Calculated properties

RPBE ΔSCF on r²SCAN+rVV10 geometries predicts that an O atom (bonded to C and Si, and to Ru of the surface) of intact adsorbed SiMe3(OEt) on bare (0001)-oriented ruthenium surface (adsorption density 0.99 nm⁻²) (remark: not checked against measurements; at best metastable, as a reacted form is lower) has a core-level O 1s binding-energy shift (relative to O bonded to C and Si in gaseous SiMe3(OEt), after adding the adsorbate-free surface's work function) of -0.04 eV.
DFT-PBEsol predicts that defective WZ Al₀.₇₅Sc₀.₂₅N ([V_cation] = 4.17% of cation sites, [V_N] = 4.17% of N sites, mutually compensating) (single-domain, fully relaxed Al₃₄Sc₁₂N₄₆ supercell, one special quasi-random structure) has a piezoelectric constant d33 of 33.7 pm/V, a piezoelectric constant d31 of -10.3 pm/V, a piezoelectric constant d15 of -2.0 pm/V and a piezoelectric constant d33,f of a clamped film (along c) of 19.21 pm/V.
DFT-r2SCAN predicts that substitutional P on Si sites at the (113) twin boundary of C54-TiSi₂ (occupying the Si site 1.6 Å away from the GB plane, solute areal density 1/(0.72 nm²), shortest axis a, longest axis c) (remark: not checked against measurements) has a segregation energy from a substitutional site in bulk TiSi2 (negative if bound) of -0.02 eV.
HSE06-D3//r²SCAN+rVV10 gives NH₃ adsorbed on fluorinated wurtzite ZnO(0001), with 5.6 bridging F per nm² (adsorbed without dissociation, 0.92/nm²) (remark: not checked against measurements; the slab has an unscreened polarization field; a bond of the surface opens) an adsorption energy (negative if bound) of -1.34 eV.
DFT-HSE06 gives O interstitial in amorphous In-Ga-O (In:Ga = 3:1) (site that forms a peroxide in charge state 0, with one O bonded to Ga at 2.04 Å and In at 2.14 Å and the other to In at 2.16, 2.32 and 2.40 Å, EF at the CBM, relative to ½O₂) (remark: a learned potential made the glass; not checked against measurements, and a related check on crystals missed; one site in one model) a formation energy (charge 0) of 0.96 eV and a formation energy (charge -2) of 0.03 eV.
RPBE//rev-vdW-DF2 gives Ru(acac)2(CO) adsorbed on Ru/Si-terminated CsCl-type RuSi(110) (acac: acetylacetonate) (remark: the same calculation in rev-vdW-DF2 missed its lab check) a formation energy (against Ru(s), CH4(g), H2O(g) and H2(g)) of 15.48 eV.
LAK on r²SCAN geometries predicts that Mo-doped SnO₂ (P42/mnm, 6.25% of Sn sites substituted, 1.7×10²¹ cm⁻³) (periodic neutral impurities, r2SCAN lattice of the undoped host, spin-orbit coupling neglected) (remark: the same calculation in HSE06 missed its lab check; other states lie between the host-like edges) has a calculated change in the band gap on doping (between the host-like band edges) of 0.214 eV.
r²SCAN ΔSCF gives a carbon interstitial defect in monoclinic gallium(III) oxide (charge +2, atom: Ga with 3 O at 1.81 to 1.85 Å and 1 C at 1.96 Å, 2.0 Å from the defect) (remark: such values missed their lab check, which had only other elements) a core-level Ga 2p binding-energy shift (relative to the same site in the perfect crystal) of 0.68 eV, a core-level Ga 2p binding-energy shift (relative to the mean over Ga's sites in the perfect crystal) of 0.73 eV, an initial-state part of the Ga 2p shift (relative to the same site in the perfect crystal) of 0.87 eV and a final-state (screening) part of the Ga 2p shift (relative to the same site in the perfect crystal) of -0.19 eV.
r²SCAN+rVV10 predicts that the etch step (*Si)2GeCl2 + Cl2(g) → (*Si)GeCl3 + *SiCl (Cl2 breaking the Ge-Si back bond; once the site has reacted with 1 Cl2; Ge in place of the reacting Si atom) on Si(100)-(2×1) passivated with one Cl per dimer atom (two per dimer) (simulation cell with a 1.18 nm² cross-section parallel to the surface) (remark: includes the strain of a crowded layer) has a length of the new Ge-Cl bond in the product of 2.18 Å and a length of the new Si-Cl bond in the product of 2.11 Å.
HSE06 on r²SCAN geometries predicts that an O atom (bonded to 3 Ga; 2.71 Å from the defect) at an O vacancy (charge +2; the missing O was bonded to 1 Ga and 2 Zn; nearest metals Zn at 2.2 Å, Zn at 2.4 Å, Ga at 2.5 Å, Ga at 2.7 Å and Ga at 2.7 Å) in a-InGaZnO₄ obtained at a quenching rate of 270 K ps⁻¹ (remark: such values missed their lab check; a learned potential made the glass; includes a lasting rearrangement of the glass; the sign means little, as η is near 1) has a quadrupole coupling C_Q of ¹⁷O of 4.03 MHz.
PBEsol on rescaled r²SCAN geometries predicts that an isolated 0.67 nm thick (110) slab of tungsten (space group Im3̄m, cubic) (thickness: 3 atomic layers, adsorbate: Cl (ordered, top side only), coverage: 7 atoms/nm²) (remark: not checked against measurements; the adsorbed atoms are so close that they probably repel and overlap) has an adsorption energy per Cl atom (against ½ Cl2, negative if bound, without zero-point energy) of -2.65 eV.
r²SCAN + transition-state theory with r²SCAN vibrations predicts that paired Ru and Si vacancies in Ru₂Si (space group Pnma, orthorhombic) (remark: this method missed its lab check on diffusion in compounds; its lowest form is 2 × Ru vacancy plus Ru on Si's site; a lower path may exist; uses lower magnetic states in which it wasn't relaxed) has a log10 of the defect's own diffusion coefficient in cm²/s at 300 °C (along a) of -20.1.
DFT-r2SCAN gives V_N at the maximum of the generalized stacking fault energy curve for 1/2[11̄0] slip on (110) in titanium mononitride (space group Fm3̄m, cubic) (remark: not checked against measurements) a segregation energy (on the site nearest the fault plane, negative if bound) of 0.059 eV and a segregation energy (on the lowest site near the fault, negative if bound) of 0.006 eV.
DFT-r2SCAN predicts that SiGe (F-43m) with In on 6.25% of the Ge sites (1.5×10²¹ cm⁻³) (ordered alloy, periodic array of neutral dopants, at the undoped r2SCAN lattice, no spin-orbit coupling) (remark: the same calculation in HSE06 missed its lab check) has an optical effective mass (undoped host with as many holes in rigid bands) of 0.347 m_e and a unscreened plasma energy (undoped host with as many holes in rigid bands) of 2.41 eV.
TASK gives interstitial H near the interface of amorphous HfO2 on amorphous InGaZnO4 (6.8 Å into the amorphous InGaZnO4 from interface 1, bonded to 1 O at charge +1, bonded to 1 O at charge -1) (remark: one site in one model; shallow levels aren't counted) a stable charge across the gap of amorphous InGaZnO4 of 1 e.
transition-state theory on ωB97M-V//r²SCAN+rVV10 gives the reaction O-Hf(OEt)3* + H2O → O-Hf(OH)(OEt)2* + EtOH (co-reactant's ligand exchange; following O-H* + Hf(OEt)4 → O-Hf(OEt)3* + EtOH; the grafted Hf is bonded to one O and one OH of the surface) on α-cristobalite SiO₂(101) surface with a single-silanol density of 4.9 nm⁻² (cell cross-section 1.63 nm² parallel to the surface) (remark: r2SCAN+rVV10 missed its lab check on barriers; the products lie above the transition state) a log10 of the rate of crossing the barrier in s⁻¹ (from the gas at 1 Torr, per free site, 300 °C) of 4.7, a log10 of the rate of crossing the barrier in s⁻¹ (from the gas at 1 Torr, per free site, 400 °C) of 4.2, a log10 of the rate constant of crossing the barrier in s⁻¹ (from the adsorbed state, 100 °C) of 7.1, a log10 of the rate constant of crossing the barrier in s⁻¹ (from the adsorbed state, 200 °C) of 8.2, a log10 of the rate constant of crossing the barrier in s⁻¹ (from the adsorbed state, 300 °C) of 9.0 and a log10 of the rate constant of crossing the barrier in s⁻¹ (from the adsorbed state, 400 °C) of 9.5.